diamond cubic elemental silicon (space group Fd-3m, cubic), Si vacancy neighboring the Li interstitial, charge +1, spin 1, about Cs symmetry, nucleus: Si with 4 Si at 2.36 to 2.37 Å, 3.68 Å from the atom with the most spin, mean of 2 alike / DFT-HSE06 (remark: the isotropic part lacks core polarization) / ²⁹Si principal hyperfine coupling constant (smallest in magnitude): -8.58 MHz / ²⁹Si principal hyperfine coupling constant (intermediate in magnitude): -9.13 MHz / silicon-29 hyperfine interaction along the principal axis of strongest coupling: -16.7 MHz
4H-carborundum, Si vacancy neighboring the O interstitial, 4H polytype, charge -1, spin 1/2, on the hexagonal site of Si, about Cs symmetry, nucleus: Si with 4 C at 1.82 to 1.89 Å, 1.82 Å from the atom with the most spin, mean of 2 alike / DFT-HSE06 (remark: the isotropic part lacks core polarization) / ²⁹Si principal hyperfine coupling constant (smallest in magnitude): 31.1 MHz / ²⁹Si principal hyperfine coupling constant (intermediate in magnitude): 31.8 MHz / silicon-29 hyperfine interaction along the principal axis of strongest coupling: 33.7 MHz
alpha-quartz silicon(IV) oxide (space group P3221, trigonal), C at the Si position neighboring the O vacancy, charge -1, spin 1/2, about C1 symmetry, nucleus: Si with 4 O at 1.60 to 1.64 Å, 2.78 Å from the atom with the most spin / DFT-HSE06 (remark: the isotropic part lacks core polarization) / ²⁹Si principal hyperfine coupling constant (smallest in magnitude): -54.5 MHz / ²⁹Si principal hyperfine coupling constant (intermediate in magnitude): -55.0 MHz / silicon-29 hyperfine interaction along the principal axis of strongest coupling: -65.5 MHz
beta-trisilicon tetranitride, Si-on-N antisite neighboring the O interstitial, charge 0, spin 1/2, on the N site with 3 Si at a mean 1.74 Å, about C1 symmetry, nucleus: Si with 1 O at 1.65 Å and 3 N at 1.70 to 1.81 Å, 2.64 Å from the atom with the most spin / DFT-HSE06 (remark: this charge is never the stable one; the isotropic part lacks core polarization) / ²⁹Si principal hyperfine coupling constant (smallest in magnitude): 0.35 MHz / ²⁹Si principal hyperfine coupling constant (intermediate in magnitude): 7.93 MHz / silicon-29 hyperfine interaction along the principal axis of strongest coupling: 8.43 MHz